compound & space group & case & method & result & observed \\
\hline
β-Zn2P2O7 & C2/m & at 3 GPa & HSE06@PBE & theoretical band gap 6.10 eV & - \\
simple cubic Sb & - & starting from the R$\bar{3}$m structure & PBE+D3(BJ) & theoretical band gap 0.00 eV & Sb (amorphous): band gap 0.1 eV \\
tiemannite (HgSe) & - & under biaxial strain of +1.2% in the (111) plane & DFT (PBEsol) & lowest optical phonon frequency at Γ (imaginary shown as negative) 120.8 1/cm & - \\
ordered Ta$_{0.5}$Nb$_{0.5}$C & C2/m & constrained to the TaNbN$_2$ lattice & DFT (PBE) & density of states within about 0.2 eV of the Fermi energy 0.340 states/eV per atom & - \\
cubic SrSnO$_3$ & Pm$\bar{3}$m & - & GW (G₀W₀@PBE) & theoretical band gap 3.05 eV & SrSnO3 (Pnma): optical gap 3.88 eV (298 K, direct allowed, undoped sample, UV-visible absorption) \\
PbSrTi2O6 & P4mm & on the lattice of BaSrTi2O6 & r2SCAN meta-GGA & theoretical minimum direct band gap 2.744 eV & - \\
ordered Ge$_{0.5}$Si$_{0.5}$O$_2$ & Cmmm & constrained to the SnSiO$_4$ lattice & HSE06 hybrid DFT & theoretical band gap 2.96 eV & - \\
As1 Br1 Zr1 & - & 2D form, +1% in-plane biaxial strain & DFT (PBE) & average distance from each atom to its closest neighbor 2.716 Å; thickness between the outermost atoms 3.223 Å; shortest Zr nearest-neighbour distance 2.618 Å; longest Zr bond length in the first coordination shell 2.911 Å & - \\
Fe1 Hf1 O6 Sr2 & Fm$\bar{3}$m & under biaxial strain of -0.8% in the (001) plane & AM05 & density of states within about 0.2 eV of the Fermi energy 0.363 states/eV per atom; spin polarisation in the vicinity of the Fermi level -100 %; largest local spin magnetic moment μ$_{spin}$ 1.688 μB & - \\
F7 Li3 Mn2 & C2/c & - & r2SCAN meta-GGA & net spin moment 0.00 Bohr magnetons per atom & - \\
O6 Pb2 Sn1 Zr1 & Fm$\bar{3}$m & P = 7.5 GPa & DFT (PBEsol) & average volume per atom 13.3 Å^3/atom & - \\
Ba2 O6 Pb1 Zr1 & P4/mmm & - & DFT (PBE) & average volume per atom 15.8 Å^3/atom & - \\
Ba2SnGeS4 & - & sheet & DFT (PBE) & hole effective mass (harmonic mean over directions) 0.296 m_e & - \\
C2 Si1 Ti1 & P3m1 & - & DFT (PBE) & heat of formation -0.17 eV/atom & - \\
cubic InN & - & - & HSE06 hybrid DFT & theoretical minimum direct band gap 0.355 eV & band gap 0.61 eV (zincblende, direct) \\
Nb3W3C5 & Cm & +1.6% uniaxial strain along [100] & PW91 & density of states within about 0.4 eV of the Fermi energy 0.416 states/eV per atom & - \\